First-principles data

Crystal  Symmetry  Theory  Resistivity times mean free path along worst axis [×10⁻¹⁶ Ω m²]  Spin polarisation of current [%]
Mn3 Na1 O12 V4  C2/m, no. 12  r2SCAN+U  309  100